First-principles data

Formula, Space group, Case, Theory, net unpaired spin inside the atomic Voronoi polyhedron [electrons]
orthorhombic disilicon dinitride oxide, Cmc2_1, "Ni-on-Si substitution (Ni_Si), charge -1, spin 3/2, about C1 symmetry, nucleus: Si with 1 O at 1.63 Å and 3 N at 1.69 to 1.73 Å, 3.05 Å from the atom with the most spin", r2SCAN on HSE06 geometries, 0.011
monoclinic hafnium oxide, P2_1/c, "Ti–F defect pair (Ti_Hf–F_O), charge 0, spin 1/2, on the O site with 3 Hf at a mean 2.08 Å, about C1 symmetry, nucleus: Hf with 7 O at 2.05 to 2.26 Å, 3.57 Å from the atom with the most spin", PBEsol on HSE06 geometries, 0.004